Computed values

Formula	Space group	Case	Functional	Final N_vac(Ga)	Final N_vac(P)	Final count of defect atoms (interstitials + shifted atoms + antisites)	Number of atoms that replaced another atom of the same element	Final distance of the primary recoil atom from its original lattice site [angstrom]
GaP (gallium monophosphide)	F-43m, No. 216	primary knock-on phosphorus atom, 144-atom simulation box at 0 K, one trajectory at recoil energy 17.2 eV, 4 bonded Ga neighbours, knock-on along [0.17 -1 0.01] at 48° to the direction towards one of them, Ga atom 4.2 Å forward along the recoil axis and 1.6 Å off it	r2SCAN molecular dynamics	0.00	1	2	0.00	6.0